Calculated properties

Crystal; Symmetry; System; Method; Remark; Result
fluorinated wurtzite ZnO(10-10) slab, 11.9 F per nm²; -; Mo atom (bonded to 6 F, and to O of the surface) of intact adsorbed MoF6, coverage 0.75 per nm²; r²SCAN on r²SCAN+rVV10 geometries; "the surface is metastable, as it has a lower form; partly dissociated, with a bond stretched by over 18%; at best metastable, as a reacted form is lower; a bond of the surface opens; less sure, as electrons probably drifted into a level that the hole pulls down"; "net Bader charge of the core-ionized molybdenum atom, core-hole charge included 2.71 e; change in adsorbate Bader electron population from the ground state to the core-hole state (overestimates electron transfer) 0.73"
3C-silicon carbide; F-43m, #216; nickel at the silicon position, 3C polytype, charge 0, spin 1, about Cs symmetry, nucleus: C with 4 Si at 1.88 to 1.89 Å, 4.76 Å from the atom with the most spin, mean of 4 alike; r²SCAN on HSE06 geometries; in a test radical the isotropic part was over 25% off the all-electron value; "isotropic HFCC for ¹³C 6.82 MHz; dipolar ¹³C hyperfine coupling constant T (A∥ = a_iso + 2T) 1.40 MHz"
Sr-Sn co-doped wurtzite GaN with 4.17% Sr and 4.17% Sn on the cation sites; -; stress-free, one quasi-random Ga44Sr2Sn2N48 cell, uniform polarization reversal through the layered hexagonal structure; r²SCAN+rVV10; not checked against measurements; "polarization switching barrier 455.5 meV per formula unit; total energy change on polarization reversal with the dopant configuration frozen 3.8 meV per formula unit; half the switched polarization along c 129.8 μC cm⁻²"
outward diffusion of F at the Si-terminated IrSi(011) surface; -; axes b < a < c, 1.3 F atoms/nm², from its most stable site up to 2.15 Å deep to that on the surface; rev-vdW-DF2 + harmonic transition-state theory; "not checked against measurements; a host atom moved far off its site; the saddle leads to a state with a displaced host atom"; "log10 k (k in s⁻¹) at 200 °C -2.9; log10 k (k in s⁻¹) at 300 °C -0.2; log10 k (k in s⁻¹) at 400 °C 1.7"
gas-phase dissociative ionization e⁻ + BH(iPr)2 → B(iPr)2 + H⁺ + 2 e⁻; -; -; ωB97M-V//ωB97X-D3(BJ); not checked against measurements; thermodynamic threshold (T = 0 K) 17.93 eV
gaseous GeFI2; -; name: fluorodiiodogermyl radical; binary-encounter-Bethe (BEB) theory on G0W0 levels//ωB97X-D3(BJ); not checked against measurements; "total electron-impact ionization cross section at 70 eV 14.7 Å²; total electron-impact ionization cross section at 100 eV 13.7 Å²; total electron-impact ionization cross section at 200 eV 10.3 Å²; total electron-impact ionization cross section at 500 eV 5.82 Å²; total electron-impact ionization cross section at 1000 eV 3.47 Å²"
non-crystalline Ga-Zn oxide of metal composition Ga:Zn = 5:1; -; "Ga atom (bonded to 4 O; 2.48 Å from the defect) at an O vacancy (charge +2; the missing O was bonded to 3 Ga and 1 Zn; nearest metals Zn at 2.3 Å, Ga at 2.4 Å, Ga at 2.5 Å, Ga at 2.6 Å and Ga at 3.2 Å)"; r²SCAN; "such values missed their lab check; a learned potential made the glass; includes a lasting rearrangement of the glass"; "⁷¹Ga C_Q -17.1 MHz; η (EFG) 0.24"
theta-alumina; -; magnesium at the aluminum position, on the Al site with 6 O neighbours at a mean 1.93 Å, net spin 2 μB at charge +1 and 1 μB at charge 0; HSE; "from an extrapolated curve; such values missed their lab check"; "ΔE_rel at q = +1, initial geometry q = 0 0.98 eV; mean number of phonons emitted (Huang–Rhys factor) on relaxing in charge state +1 from the charge 0 geometry 16"
aluminum nitride; P63mc, #186; interstitial O at the ⟨a+c⟩ mixed TD, Burgers vector 1/3⟨11-23⟩, line along [0001], glide plane (1-100), lowest core structure found, one defect per 10.0 Å of line; HSE06 on r²SCAN geometries; "the same calculation in r2SCAN missed its lab check in Si; may not be converged with the cell's size"; "defect–dislocation binding energy for q = 0, positive for attraction 5.09 eV; defect–dislocation binding energy for q = -2, positive for attraction 5.57 eV"
ruthenium; P63/mmc, #194; Ta randomly substituted for Ru, 12.0 per 100 lattice sites; GGA-PBEsol; -; "density 13.4 g/cm³; (V − V_perfect)/V_perfect at equal number of lattice sites (uncertainty ≥ 0.5 pp) 3.7 %"
reaction IrO(EtCp)* → Ir(EtCp)* + O* on Ir(100); -; -; rev-vdW-DF2; "this method missed its lab check; an adsorbate's ring lies on the surface, and has nearly left its metal"; activation energy from the adsorbed reactant 0.59 eV
cadmium telluride; F-43m, #216; H interstitial at the Te-core 30° Shockley partial dislocation, Burgers vector 1/6⟨112⟩, line along ⟨110⟩, glide plane (111), lowest core structure found, one defect per 18.5 Å of line; r²SCAN; not checked against measurements; charge transition level ε(+1/-1) in the bulk, relative to the VBM 1.01 eV
non-crystalline In–Ga–Zn oxide with [In]:[Ga]:[Zn] = 2:1:3; -; O atom (of those within 4 Å) whose 1s level changes most at an O vacancy holding one H (charge +1); r²SCAN; "such values missed their lab check; a learned potential made the glass; some sites include a lasting rearrangement of the glass"; "mean absolute ¹⁷O NQCC (C_Q) of 21 oxygen sites 2.79 MHz; lower end of the range of ¹⁷O C_Q magnitudes across 21 sites 0.88 MHz; maximum magnitude of the ¹⁷O quadrupolar coupling constant C_Q over 21 sites 5.61 MHz; 1σ variation over 21 sites in the unsigned ¹⁷O NMR quadrupolar coupling C_Q 1.34 MHz"
H_ad on the Si-terminated Mo3Si(110) slab already bearing 7.4 CH3 adsorbates per nm²; -; 1.35 nm² cell; r²SCAN+rVV10//rev-vdW-DF2; "the same calculation in rev-vdW-DF2 missed its lab check on clean surfaces; the layer rearranges into a lower form than its reference"; "formation energy referenced to gas-phase H2 -0.31 eV; weakening of adsorption relative to the clean surface (positive if weaker) -0.16 eV"
As on Se's site in free-standing monolayer 1T-HfSe2; -; -; r²SCAN+rVV10; "depends on the cell's size; one charge is never the lowest in HSE06 (negative U); such values missed their lab check"; "trap level Et − Ev (+1/0) -0.28 eV; trap depth Ec − Et (+1/0) 1.23 eV; (+1/0) charge transition level relative to the vacuum level -6.18 eV"
a-InGaZnO4 terminated by OH at an areal density of 6.9 nm⁻²; -; band of the Ga-O stretch of O bonded to Ga and W (one mode per cell) at the reacting site before the step O-H* + O-WF5* → (O)2WF4* + HF (earlier: WF6 binds at O-H and loses F as HF), 1.2 nm² cell; rev-vdW-DF2; "such values missed their lab check in r2SCAN+rVV10; one small patch, and a learned potential made the glass; less sure, as it couples to atoms that were held"; band position (harmonic approximation) 435 cm-1
reaction Ni(tmeda)Cl* + Al(CH3)2Cl2* → Ni(tmeda)(CH3)Cl* + Al(CH3)Cl2* on Al-terminated NiAl(100); -; tmeda: tetramethylethylenediamine; harmonic transition-state theory on optB88-vdW//rev-vdW-DF2; "the same calculation in rev-vdW-DF2 missed its lab check on barriers; a bond is so stretched that an adsorbate may be little more than its pieces"; log10 of the reverse rate constant in s⁻¹ at 300 °C, per site at unit coverages -1.1
protonolysis reaction BBr(NH2)2(g) + NH3(g) → B(NH2)3(g) + HBr(g); -; -; ωB97X-D3(BJ); -; "d(B-Br) for the reacting bond of reactant 1 1.96 Å; Mayer bond index for the B-Br bond that reacts in the first reactant 1.16; Hirshfeld charge q_B in reactant 1 0.17 e; reacting H-N bond distance in reactant 2 1.01 Å; H-N Mayer BO (reacting bond, reactant 2) 1.00"
tungsten; Im-3m, #229; Au solute substituting for W at the 71° mixed dislocation with Burgers vector 1/2⟨111⟩, Burgers vector 1/2⟨111⟩, line along ⟨111⟩, glide plane (110), one defect per 8.2 Å of line; r²SCAN on PBEsol geometries; this method missed its lab check; binding energy to the dislocation (positive = attractive) 1.39 eV
Fe; Im-3m; in shear on (112) along [11-1], other stresses relaxed; GGA-PBEsol; past the first instability in PBEsol; "lowest phonon frequency at 24.5% shear strain (small-supercell wavevectors, translational modes excluded, negative if imaginary) 2.86 THz; lowest phonon frequency at 28% shear strain (small-supercell wavevectors, translational modes excluded, negative if imaginary) 2.22 THz; lowest phonon frequency at 31.5% shear strain (small-supercell wavevectors, translational modes excluded, negative if imaginary) 1.36 THz"
O interface diffusion at the Ru(0001) ∥ TiN(111) CSL interface (N termination); -; matched at 16:13 surface cells, rotated by 13.9°, TiN strained by 0.3% and 0.3%; RPBE; "the same calculation in r2SCAN missed its lab check; an idealized interface; some host atoms leave their sites in the lowest form"; "Em of interstitial O along [2-1-10] 2.02 eV; Em of interstitial O along [01-10] 2.02 eV"
otherwise H-covered Ge(001)-2×1, with one Ga atom as the first atom's partner in its dimer; -; reaction Cl* + H* → HCl(g) (recombinative desorption) at neighbouring atoms of two dimers in one row (Ge-Cl and Ge-H), no H on Ga, 2.56 nm² cell; r²SCAN+rVV10; -; ZPE correction to the reaction energy, with separated products as the final state -0.06 eV
the reaction SiH3CH3* → CH3* + SiH3* on Co/Si-terminated CoSi(100) precovered with 3.2 Me-amd per nm²; -; 1.56 nm² cell, Me-amd: N,N'-dimethylacetamidinate; r²SCAN+rVV10//rev-vdW-DF2; "the same calculation in rev-vdW-DF2 missed its lab check on clean surfaces' barriers; the layer has a lower arrangement that the search missed; the slab's lower magnetic state isn't used"; "ETS − E(separately adsorbed products) 1.53 eV; apparent activation barrier, referenced to the gas-phase reactant 0.60 eV"
O2 adsorbed on the Rh(211) surface with 1.7 preadsorbed acetylacetonate ligands per nm²; -; 1.78 nm² cell, acac: acetylacetonate; rev-vdW-DF2; an adsorbed state may be short-lived; "d(O_ads–Rh_surf), shortest 1.93 Å; adsorbate O–O bond length 1.39 Å"
aqueous oxidation of the Si-B bond of SiH2(OH)-BH3⁻ (a cluster model of boron-doped silicon) by peracetic acid with HF; -; 3 further explicit waters, etchant at 1 mol/L, its parts already together, one-step oxidation; ωB97M-V/SMD//B3LYP-D4; "this method missed its lab check; another of the molecules may react from a side branch more easily"; "gas-phase electronic component of the free-energy barrier at 25 °C -7.8 kJ/mol; continuum solvation contribution to the Gibbs energy of activation at 25 °C 51.9 kJ/mol; ΔZPE term of the free-energy barrier ΔG‡ at 25 °C 3.3 kJ/mol; finite-temperature enthalpy correction to the Gibbs free energy barrier (without ZPVE) at 25 °C -1.6 kJ/mol; contribution of the entropy of activation to ΔG‡ at 25 °C (−TΔS‡) 53.4 kJ/mol"
Mn_4/CH3–Si(111) (one CH3 on each top-layer Si atom); -; lowest flat-lying form; r²SCAN+rVV10; its magnetic state differs between methods; "minimum intra-cluster Mn-Mn bond length 2.68 Å; shortest bond length to surface H 2.76 Å; net atomic charge summed over the cluster, Bader method 0.12 e; Hirshfeld-partitioned net spin moment on the supported cluster 19.6 Bohr magnetons; cluster–support adhesion energy, E_adh (gas-phase cluster fixed in the adsorbed geometry as reference, positive for binding) 0.51 eV"
O vacancy with added N near the amorphous HfO2/amorphous InGa3Zn2O8 interface; -; 0.1 Å into the amorphous HfO2 from interface 2; HISS; "one site in one model; the passivant doesn't stay bonded at the defect; the defect moves or rebonds away from this site; includes a wider rearrangement of the stack; its depth differs with its charge; the same calculation in HSE06 missed its lab check"; +5/+4 CTL referenced to the VBM of amorphous InGa3Zn2O8 1.63 eV
an O vacancy near the interface of SiO2 on the polar faces of 4H-SiC; -; 1.7 Å into the amorphous SiO2 from interface 2, the C face, (000-1), of 4H-SiC against SiO2, at a site bonded to 2 Si; HSE; "one site in one model; involves a charge that breaks a bond of the interface's own; this method missed its lab check"; "effective U for charge state 0 1.68 eV; effective U for charge state -1 0.92 eV"
clean platinum (111) surface; -; ordered monolayer of the amine C8H19N (R-NH2 → RNH2*, R = octyl), 4.28 molecules per nm², 2 per cell; optB88-vdW on rev-vdW-DF2 geometries; "this kind of calculation missed its lab check; such changes were mostly too negative; noisy by about 0.05 eV"; ΔΦ -3.36 eV
gaseous P(vinyl)2; -; name: divinylphosphorus; binary-encounter-Bethe (BEB) theory on Hartree-Fock orbitals with an ωB97M-V threshold; this method missed its lab check; maximum total EI cross section 13.0 Å²
Ge(001)-(2×1):F; -; "reaction H2(g) + F* → H* + HF(g) (exchange with a surface group; the two bonds swap partners) at a surface Ge atom, 2.56 nm² cell"; ωB97M-V//r²SCAN+rVV10; not checked against measurements; "activation barrier relative to the adsorbed state 1.68 eV; ΔETS with reactants at infinite separation as reference 1.55 eV; Ea,rev (from adsorbed products) 2.10 eV; energetic span δE, max(Ej − Ei) with state j after state i, desorption included 1.68 eV"
single Ta adatom at a close-packed step of fcc Co(100); -; -; transition-state theory on r²SCAN+rVV10 with RPBE's prefactor; "this method missed its lab check on barriers; the adatom is metastable, as it's lower once it enters or rearranges the surface"; "hop frequency per pathway for crossing the descending step at 25 °C 2e-08 s⁻¹; hop frequency per pathway for crossing the descending step at 100 °C 0.00021 s⁻¹; hop frequency per pathway for crossing the descending step at 250 °C 7.6 s⁻¹; hop frequency per pathway for crossing the descending step at 400 °C 2600 s⁻¹"